First-principles data

When the Nb_Be defect in wurtzite BeO is calculated with r2SCAN meta-GGA, the distance between Nb and its nearest neighbor O in the -4 charge state is 2.08 Å and the magnitude of the Nb displacement from its lattice site for defect charge -4 is 0.62 Å.